ordered SrPb2I5.5Br0.5 in Pm, #6 by r²SCAN+rVV10 -> heat of formation -1.43 eV per atom